DFT-r2SCAN run on Ge2Te3 (P-31m, #162), (10-12) facet finished: surface formation energy = 0.13 J/m2